Calculated properties

Formula, Symmetry, System, Theory, Remark, Density of states within about 0.4 eV of the Fermi level [states/eV per atom]
Mg4In2N, "I41/amd, #141", -, WC, -, 0.174
Ta4Al2CN, "P-3m1, #164", "oxygen replacing nitrogen, 1 out of 4", DFT (r2SCAN), -, 0.341
PbO2, "Pnma, #62", "hafnium replacing lead, 1 out of 8", WC, "doubtful: the average over energy may be far from the value at the Fermi level itself, and can even change the other way", 0.438
MgTi2Pt2, P4/mbm, "neutral C interstitial, 30-atom cell", HISS, -, 0.343